{"compound": "trigonal AgSnSeI", "space_group": "P3m1", "method": "HSE06 with spin-orbit coupling", "excess of the least direct gap over the band gap with spin-orbit coupling in HSE06 [eV]": 0.40, "valley splitting of the valence edge in HSE06 [meV]": 45}